DFT results

| compound | symmetry | functional | remark | mixing energy relative to Ba3Bi2 and Ca3Bi2 in the P-3m1 structure [meV per atom] |
|---|---|---|---|---|
| BaCa2Bi2 | P-3m1 | HSE06 | doubtful: the cell and its end members may not have kept one structure | -65.49 |